r²SCAN gives NaAlSiSe4 (#82) a CBM effective mass of 0.76 m0.
GGA-PBEsol predicts that CaCdPH (#186) (+2% biaxial strain in the (0001) plane, other dimensions held) has a CBM effective mass of 0.46 m0.
GFN1-xTB (tight binding) predicts that ZrSi5N8 (F-43m) (remark: doubtful) has a CBM effective mass of 4.51 m0.
r2SCAN+D3(BJ) gives C2H6Hg2O6S2 (C2/c) (at 1.5 GPa) a CBM effective mass of 0.65 m0.
r²SCAN gives BaSr2MgP2O (#107) a CBM effective mass of 0.36 m0.
sX-LDA gives CaSbNO2 (#140) a CBM effective mass of 0.27 m0.
r²SCAN gives Sr3Sc3Ge2NbO14 (#150) (remark: doubtful) a CBM effective mass of 7.86 m0.
GGA-PBEsol predicts that CaZrTeO6 (#149) has a CBM effective mass of 0.54 m0.
r²SCAN gives MgAg2ZrSe4 (#82) (+3.6% biaxial strain in the (001) plane, other dimensions held) a CBM effective mass of 0.73 m0.
EV93 predicts that NiPbH6 (#166) has a CBM effective mass of 0.44 m0.
LDA predicts that C4H8N3O4As (P1) (on the lattice of C4H8N3O4P) (remark: doubtful) has a CBM effective mass of 5.41 m0.
N12 gives Na2GaH5 (#123) a CBM effective mass of 0.39 m0.
r²SCAN gives Na2ThP2 (#164) a CBM effective mass of 0.66 m0.
LAK predicts that Cd4GeSiO8 (P2/m) has a CBM effective mass of 0.22 m0.
PBEsol+D3(BJ) predicts that GeClF3 (#36) (at 3 GPa) has a CBM effective mass of 0.57 m0.
GLLB-SC gives 3R beta-CuCNS (+1.6% uniaxial strain along [11-20]) (remark: doubtful) a CBM effective mass of 0.53 m0.
HSE gives CuAlTe2 (#122) a CBM effective mass of 0.14 m0.
N12 gives NaLaZr2O6 (#31) a CBM effective mass of 1.34 m0.
MS2 predicts that Ba2SrSn2O7 (#139) (at 10 GPa) has a CBM effective mass of 0.37 m0.
r2SCAN+D3(BJ) gives C6H10Cl4N4Ni (#2) (remark: doubtful) a CBM effective mass of 2.58 m0.
GGA-PBEsol predicts that KSbTe2 (R3m) has a CBM effective mass of 0.14 m0.
LDA predicts that N (P63/mmc) (+1% biaxial strain in the (0001) plane) has a CBM effective mass of 1.62 m0.
r²SCAN gives GaSbO4 (C2/m) (+1.5% shear strain between [010] and [001]) a CBM effective mass of 0.25 m0.
PBEsol+D3 gives SrZnC2O6 (#148) a CBM effective mass of 1.03 m0.
HSE predicts that UCd2O5 (C2/c) (+1% biaxial strain in the (001) plane) (remark: doubtful) has a CBM effective mass of 9.13 m0.
rVV10 predicts that C8H16N2O8S2 (#2) (at 6 GPa) (remark: doubtful: the cell isn't fully relaxed) has a CBM effective mass of 3.76 m0.
r²SCAN gives Na2SiN2 (C2/m) (on the lattice of Na2CN2) a CBM effective mass of 0.32 m0.
r²SCAN gives FrRb2NbTe4 (#121) a CBM effective mass of 0.83 m0.
GGA-PBEsol predicts that ZrO2 (Pca21) (-1.5% biaxial strain in the (010) plane) (remark: doubtful) has a CBM effective mass of 1.74 m0.
r²SCAN gives post-aragonite CaCO3 (Pmmn) (at 4 GPa) (remark: doubtful) a CBM effective mass of 1.79 m0.
HSE06+D3(BJ) gives C12Cl8N4Se2 (#12) (remark: doubtful) a CBM effective mass of 7.88 m0.
r2SCAN+D3(BJ) gives Ga2B4N3As3 (#38) a CBM effective mass of 0.46 m0.